formula  symmetry  system  theory  remark  Marcus barrier for conduction-band electron capture by the +1 charge state [eV]
zinc-blende gallium(III) arsenide  F-43m, #216  carbon–vacancy complex (C_{As}–V_{As}), net spin 1 μB at charge +1 and 0 μB at charge 0  HSE06  one charge is never the lowest (negative U); other motions may carry the capture; one vibration describes it poorly; from an extrapolated curve; such barriers missed their lab check, and real ones can be far lower  0.11